r2SCAN+D3(BJ)+SOC run on WMoS4 [P-3m1], -0.5% biaxial strain in the (0001) plane finished: energy difference ΔE with respect to the unstrained lattice = 0.844 meV per atom, average in-plane stress (tensile positive) = -1.531 GPa
PBE+D3(BJ) run on 2H-CuInO2 [P63/mmc], -3% biaxial strain in the (0001) plane finished: energy difference ΔE with respect to the unstrained lattice = 14.54 meV per atom, average in-plane stress (tensile positive) = -5.764 GPa
DFT (LDA) run on ordered Ge₀.₇₅Si₀.₂₅ [P6̄m2], uniaxial strain ∥ [0001]: +3% finished: energy difference ΔE with respect to the unstrained lattice = 9.254 meV per atom, axial stress under uniaxial loading (tensile positive) = 4.447 GPa
DFT-PBE run on SnSi₂O₆ [C2], (001)-plane biaxial strain: -1.6% finished: energy difference ΔE with respect to the unstrained lattice = 1.731 meV per atom, average in-plane stress (tensile positive) = -1.004 GPa
DFT-PBEsol run on ordered Cd₀.₅Hg₀.₅Te [R3m], [0001] axis strained by +4.5%, remaining dimensions unchanged finished: energy difference ΔE with respect to the unstrained lattice = 13.84 meV per atom, axial stress under uniaxial loading (tensile positive) = 2.906 GPa
rigid-ion Morse (force field) run on cubic SrTiO₃ [Pm3̄m], (001)-plane biaxial strain: -3% finished: energy difference ΔE with respect to the unstrained lattice = 19.28 meV per atom, average in-plane stress (tensile positive) = -8.973 GPa
SevenNet-0 (machine-learned potential) run on ordered MgGe₀.₅Si₀.₅O₃ [Cc], +3% shear, axes [100] and [010] finished: energy difference ΔE with respect to the unstrained lattice = 1.437 meV per atom, shear stress = 1.298 GPa
MACE-MPA-0 (machine-learned potential) run on Zr₂Al₃C₄ [P6₃/mmc], uniaxial strain ∥ [112̄0]: -2% finished: energy difference ΔE with respect to the unstrained lattice = 5.596 meV per atom, axial stress under uniaxial loading (tensile positive) = -7.575 GPa
PET-MAD-S 1.6 (machine-learned potential) run on Zr₄CN₃ [Pm3̄m], (001)-plane biaxial strain: +1.2% finished: energy difference ΔE with respect to the unstrained lattice = 5.678 meV per atom, average in-plane stress (tensile positive) = 5.951 GPa
EAM (force field) run on MoPt2 [Immm], +1.5% shear strain between [001] and [010] finished: energy difference ΔE with respect to the unstrained lattice = 0.571 meV per atom, shear stress = 0.786 GPa
DFT-PBE run on Al2O3 [R-3], -4.5% biaxial strain in the (0001) plane, other dimensions held finished: energy difference ΔE with respect to the unstrained lattice = 74.08 meV per atom, average in-plane stress (tensile positive) = -30.97 GPa
rigid-ion Morse (force field) run on ordered Sn₀.₅Si₀.₅O₂ [Pc], (001)-plane biaxial strain: +2% (remark: doubtful: it relaxed to a cell whose proportions differ from the given one's by over 8%) finished: energy difference ΔE with respect to the unstrained lattice = 9.244 meV per atom, average in-plane stress (tensile positive) = 4.393 GPa